Computed values

* orthorhombic Cu<sub>2</sub>CdSiTe<sub>2</sub>Se<sub>2</sub> (Fmm2, no. 42), T = 300 K: r²SCAN+rVV10 frequency below which heat is carried in 100 nm grains (50%) 37 cm-1, frequency below which heat is carried in 100 nm grains (90%) 91 cm-1